PBEsol run on diffusion of Zn along the fcc Cu Σ5 (210)[001] symmetric tilt GB (remark: the same calculation in r2SCAN missed its lab check) finished: E(substitutional Zn) − E(most stable Zn state there) = 0.00 eV, energy of the Zn–vacancy pair on the Cu lattice sites above the Zn ground-state configuration there = 0.30 eV, energy penalty for Zn as an interstitial or interstitialcy relative to its most stable state there = 0.33 eV